First-principles data

Crystal & Space group & Case & Theory & Mean Ni–neighbor distance (14 nearest neighbors) [Å] \\
\hline
NiRuAl$_3$ intermetallic & Cmme, no. 67 & m/n superlattice, m = 2, n = 2 & r2SCAN & 2.728 \\